Calculated properties

Q: What does rev-vdW-DF2 give for the reaction CHCHCHCHCHC* → CHCHCCHCHC* + H* on Co(0001) (remark: this method missed its lab check)?
A: The Ea from the adsorbed reactant is 0.72 eV.

Q: What does RPBE//rev-vdW-DF2 give for the splitting of surface-bound Mo(NH)Br into surface-bound MoNBr and one hydrogen adatom on the (001) face of beta-Mo2N terminated by molybdenum and nitrogen?
A: The Ea from the adsorbed reactant is 1.03 eV.

Q: What does rev-vdW-DF2 give for the bond scission of adsorbed CHCCHC that gives CCHCC* and H* on ruthenium (10-15) (remark: this method missed its lab check)?
A: The Ea from the adsorbed reactant is 0.72 eV.

Q: What does optB88-vdW//rev-vdW-DF2 give for the reaction SiCl3OC(CH3)(CHC(CH3)(O))* → SiCl2OC(CH3)(CHC(CH3)(O))* + Cl* on Co/Si-terminated CoSi(100) (remark: the same calculation in rev-vdW-DF2 missed its lab check; a lower, chelated state may have been missed)?
A: The Ea from the adsorbed reactant is 0.70 eV.

Q: What does rev-vdW-DF2 give for N2H4(ads) → 2 NH2(ads) on W(110) (remark: this method missed its lab check)?
A: The Ea from the adsorbed reactant is 0.25 eV and the transition-state energy relative to the gas-phase reactant is -1.59 eV.

Task: estimate the r2SCAN+rVV10//rev-vdW-DF2 result for SiCl2* → SiCl* + Cl* on Si-terminated CoSi2(111) with 16.1 Si/nm² preadsorbed (A = 1.12 nm²) (remark: the same calculation in rev-vdW-DF2 missed its lab check on clean surfaces' barriers).
Answer: Ea from the adsorbed reactant 0.56 eV, ETS − E(separately adsorbed products) 0.92 eV, transition-state energy relative to the gas-phase reactant -1.56 eV and transition-state energy relative to that on the clean surface, both referenced to the gas phase 0.38 eV

Task: estimate the r2SCAN+rVV10//rev-vdW-DF2 result for the reaction MoF3* → MoF2* + F* on Si-terminated tetragonal MoSi2(112) (remark: the same calculation in rev-vdW-DF2 missed its lab check; further bonds break past the saddle).
Answer: Ea from the adsorbed reactant 0.10 eV

Q: What does optB88-vdW//rev-vdW-DF2 give for H transfer from adsorbed CH3NH to the Ni/Si-terminated NiSi(010) surface (unit cell with b < a < c) to give CH3N* and H* (remark: the same calculation in rev-vdW-DF2 missed its lab check)?
A: The Ea from the adsorbed reactant is 1.06 eV.

Q: What does optB88-vdW//rev-vdW-DF2 give for the elementary step SiFI* → SiF* + I* on the Si-terminated (011) surface of IrSi (axes b < a < c) (remark: the same calculation in rev-vdW-DF2 missed its lab check; the saddle has no imaginary mode on a rigid slab)?
A: The Ea from the adsorbed reactant is 0.51 eV.

Q: What does optB88-vdW//rev-vdW-DF2 give for the bond scission of adsorbed RhCl2 that gives RhCl* and Cl* on rhodium (211) (remark: the same calculation in rev-vdW-DF2 missed its lab check)?
A: The Ea from the adsorbed reactant is 0.15 eV.

Q: What does optB88-vdW//rev-vdW-DF2 give for the dissociation of adsorbed SiH into adsorbed H and Si on Mo(110) with 10.7 preadsorbed O atoms per nm² (A = 1.12 nm²) (remark: the same calculation in rev-vdW-DF2 missed its lab check on clean surfaces' barriers; the layer has a lower arrangement that the search missed; the barrier may be far too high, as the path may not begin at the reactant's lowest pose; the layer rearranges into a higher form than its reference, and a lower one may exist; the saddle is mainly another motion than the bond's breaking)?
A: The Ea from the adsorbed reactant is 0.58 eV and the transition-state energy relative to that on the clean surface, both referenced to the gas phase is 0.74 eV.

Q: What does optB88-vdW//rev-vdW-DF2 give for surface decomposition of CH3CH2CH2* to CH3CHCH2* + H* on the Si termination of tetragonal-phase WSi2(112) (remark: the same calculation in rev-vdW-DF2 missed its lab check; the barrier may be too low, as DFT didn't follow the whole path)?
A: The Ea from the adsorbed reactant is 1.78 eV.